Computed values

crystal & space group & system & functional & remark & result & experimental value \\
\hline
WMo3Se8 & P-6m2 & - & r2SCAN+D3(BJ) & - & lattice constant a 3.301 Å; lattice constant c 26.04 Å & - \\
rock-salt PbSe & Fm-3m & (001) surface, 15.4 Å film & DFT-PBE & - & ionization energy 4.55 eV & - \\
In2Ga2PAs3 & R3m, rhombohedral & neutral vacancy on the In sublattice (V_In) (next to 3 As and 1 P), 32-atom supercell, elemental reference states & DFT-PBE & - & formation energy 2.78 eV & - \\
YGa2Al3N6 & Cm & neutral Ga-on-Al antisite (site 1 of 3), 36-atom cell & DFT-PBE & - & calculated widest gap near the Fermi level 2.289 eV; calculated gap between filled and empty levels 2.289 eV & - \\
rutile TiO2 & - & (001) surface plane, 8.8 Å thick film & PBE+U & doubtful: it includes the strain energy of another functional's geometry & surface energy 1.57 J/m² & TiO2 (rutile, P42/mnm): mean surface energy = 2.2 J/m² (calorimetry) \\
MgHfB4 & Pmmm, orthorhombic & Hf-site Ti (Ti_Hf), doped with 12.5% titanium & DFT-r2SCAN & - & lattice constant a 3.111 Å; lattice constant b 3.459 Å; lattice constant c 5.359 Å; mean distance from the doped site to its 12 nearest neighbours 2.469 Å; change in volume per atom -0.866 % & - \\
Ge3N4 & I-43d, cubic & - & DFT (LDA) & - & calculated widest gap near the Fermi level 2.044 eV; calculated gap between filled and empty levels 2.044 eV & - \\
MnP-type PdSi & - & (001) surface plane, 15.4 Å thick film & WC & - & surface energy 1.88 J/m² & - \\
Ga4Se3S & P3m1 & neutral S-on-Se antisite (site 4 of 6), 48-atom cell & rev-vdW-DF2 & - & calculated widest gap near the Fermi level 0.725 eV; calculated gap between filled and empty levels 0.725 eV & - \\
InGaMgO4 & R3m & Cd substituting for In, 1 in 4 & DFT-r2SCAN & - & net spin moment of the cell 1 μB; largest spin moment on one atom 0.171 μB & - \\
BaNi2PAs & I4mm & - & DFT-PBEsol & - & bulk modulus 78 GPa & - \\
Cu & - & thin (111)-oriented layer, roughly 10 angstroms thick & DFT-PBEsol & - & lattice constant a 2.522 Å; mean distance to the nearest neighbour 2.521 Å; height between the outermost atoms 8.236 Å & - \\
Pb5S2Se2Te & R-3m, rhombohedral & (11-20) surface plane, 8.6 Å thick film & DFT-PBE & doubtful: it includes the strain energy of another functional's geometry & surface energy 0.24 J/m² & - \\
D03 Mn3Si & - & neutral antisite Si on the Mn sublattice (Si_Mn) (next to 8 Mn), 32-site supercell, μ_Mn at the Mn-rich limit & DFT-PBE & doubtful & formation energy 1.29 eV & - \\
CdTe & - & (110) film, about 12 Å thick, with Se for the outermost Te & HSE06@PBE & - & calculated band gap 1.57 eV & - \\
MgCd2ZnS4 & P3m1, trigonal & neutral vacancy on the Zn sublattice (V_Zn), 32-site supercell & DFT-HSE06 & - & calculated widest gap near the Fermi level 1.761 eV; calculated gap between filled and empty levels 0.635 eV; net spin moment of the cell 1.997 μB; largest spin moment on one atom 0.384 μB & - \\
InGaSeTe & Cm & sheet, 3 layers & PET-OMat-S+D3(BJ) (machine-learned potential) & - & cleavage energy 0.29 J/m² & - \\
Pb2STe & Pmm2, orthorhombic & - & MACE-MPA-0 (machine-learned potential) & - & volume 32.6 Å³ per atom & - \\
Hf2ZrS6 & C2/m, monoclinic & ultrathin sheet, 2 monolayers & optB88-vdW & - & ionization energy 6.75 eV & - \\
Rb4PdPtCl8 & I4/mmm & - & revTPSS & - & calculated band gap 1.78 eV & - \\
Ge3Sn3N8 & R-3m, rhombohedral & Sn-site Al (Al_Sn), 1 of 6 replaced & DFT-PBEsol & - & net spin moment of the cell 0.919 μB; largest spin moment on one atom 0.057 μB & - \\
TaWN2 & P-6m2, hexagonal & - & PET-MAD-S 1.6 (machine-learned potential) & - & formation energy -0.72 eV per atom & - \\
CdZnAsPS6 & P1, triclinic & - & rev-vdW-DF2 & doubtful: it includes the strain energy of another functional's geometry & energy of mixing from CdZnP2S6 and CdZnAs2S6 in the C2 structure 3.506 meV/atom & - \\
Co3NiSi8 & Cmmm, orthorhombic & neutral vacancy on the Co sublattice (V_Co) (site 2 of 2), 24-atom supercell, elemental reference states & MACE-MPA-0 (machine-learned potential) & - & formation energy 2.86 eV & - \\
Sn2SeTe & R-3m & (11-20) surface, 4.3 Å film & DFT-PBE & doubtful: it includes the strain energy of another functional's geometry & surface energy 0.13 J/m² & - \\
hexagonal ZnS & - & (11-20) surface plane, 7.7 Å thick film & HSE06@PBE & - & electron affinity 3.15 eV & ZnS (phase not stated): electron affinity = 3.9 eV (300 K) \\
ScNbSi4 & Amm2, orthorhombic & (010) surface plane, 5.5 Å thick film & DFT-PBE & - & work function 4.39 eV & - \\
InAlPSb & P3m1, trigonal & (11-20) surface plane, 4.3 Å thick film & DFT-PBE & - & electron affinity 3.74 eV & - \\
ZrTiSi2 & Pmc2_1, orthorhombic & neutral vacancy on the Ti sublattice (V_Ti), 32-site supercell & DFT-PBE & - & density of states within about 0.4 eV of the Fermi level 0.439 states/eV per atom & - \\
SnPtSe4 & P-3m1, trigonal & neutral Sn self-interstitial (Sn_i), 24-atom supercell, elemental reference states & optB88-vdW & doubtful: it includes the strain energy of another functional's geometry & formation energy 2.12 eV & - \\
Cu2GaInO4 & P-3m1, trigonal & neutral vacancy on the Ga sublattice (V_Ga), 32-atom supercell, elemental reference states & DFT-PBEsol & - & formation energy 6.39 eV & - \\
Al2NP & P3m1, trigonal & (11-20) surface plane, 3.5 Å thick film & SevenNet-0 (machine-learned potential) & - & surface energy 0.52 J/m² & - \\